PET-OMAD-S (machine-learned potential) gives GeSiS2Se2 [P1, #1] (ordered, space group P1, 67% unlike pairs) an energy relative to the C2 ordering with 67% unlike pairs of 0.073 meV/atom.